According to r2SCAN meta-GGA, tetragonal AgCu3 [#129] has a lattice parameter a of 2.757 angstrom, a c-axis length of 13.65 angstrom, a ρ of 9.557 g cm⁻³, an average nearest-neighbor distance ⟨dNN⟩ of 2.537 angstrom and a minimum interatomic distance of 2.477 angstrom.
At the r2SCAN meta-GGA level, a Fe-on-Ti substitution (site 2 of 2) in orthorhombic HfO8SiTi2 [#35] (substitution level 1/4) shows a lattice parameter a of 6.409 angstrom, a lattice constant b of 6.506 angstrom, a c-axis length of 5.881 angstrom, an avg. dopant–NN distance (6 neighbors) of 1.932 angstrom and a volumetric strain based on volume per atom of -0.300 %.
According to DFT (PBEsol), Ba2PrSbO6 [R-3] has a lattice parameter a of 6.055 angstrom and a c-axis length of 14.68 angstrom.
According to r2SCAN meta-GGA, a Mn-on-Ru substitution in FeSi-type GeRu (substitution level 1/16) has a lattice parameter a of 4.856 angstrom, an avg. dopant–NN distance (13 neighbors) of 2.774 angstrom and a volumetric strain based on volume per atom of 0.140 %.
According to r2SCAN meta-GGA, a Hf-on-W substitution in rhombohedral MoP3TaW [#146] (substitution level 1/4) has a lattice parameter a of 5.690 angstrom, a c-axis length of 9.722 angstrom, an avg. dopant–NN distance (6 neighbors) of 2.547 angstrom and a volumetric strain based on volume per atom of 1.835 %.
According to r2SCAN meta-GGA, a Se-on-Br substitution in rhombohedral Br2IK [#166] (substitution level 1/14) has a lattice parameter a of 5.200 angstrom, a c-axis length of 24.79 angstrom, a mean dopant–nearest-neighbour distance of 2.487 angstrom and a volumetric strain based on volume per atom of -0.669 %.
At the r2SCAN meta-GGA level, In substituting for Si in SrNiSi2 [R-3m] (1 in 16) shows a lattice parameter a of 3.936 angstrom, a c-axis length of 17.30 angstrom, an avg. dopant–NN distance (6 neighbors) of 2.670 angstrom and a volumetric strain based on volume per atom of 2.137 %.
According to r2SCAN meta-GGA, a Pd-on-Cu substitution in orthorhombic copper germanium selenide (substitution level 1/10) has a lattice parameter a of 3.969 angstrom, a lattice constant b of 11.77 angstrom, a c-axis length of 5.586 angstrom, an avg. dopant–NN distance (4 neighbors) of 2.472 angstrom and a volumetric strain based on volume per atom of 0.807 %.
At the r2SCAN meta-GGA level, In substituting for V in VIr3 [Pm-3m] (1 in 8) shows a lattice parameter a of 3.827 angstrom, an avg. dopant–NN distance (12 neighbors) of 2.782 angstrom and a volumetric strain based on volume per atom of 1.391 %.
According to r2SCAN meta-GGA, rhombohedral F3Na3O3W [#146] has a lattice parameter a of 5.581 angstrom and a c-axis length of 14.60 angstrom.
According to r2SCAN meta-GGA, a Zn-on-Cu substitution in orthorhombic CoCuNiTi [#47] (substitution level 1/8) has a lattice parameter a of 3.313 angstrom, a lattice constant b of 3.660 angstrom, a c-axis length of 3.841 angstrom, an avg. dopant–NN distance (12 neighbors) of 2.569 angstrom and a volumetric strain based on volume per atom of 0.582 %.
According to r2SCAN meta-GGA, orthorhombic GaIn7P8 [#42] has a lattice parameter a of 8.272 angstrom, a lattice constant b of 16.55 angstrom and a c-axis length of 11.69 angstrom.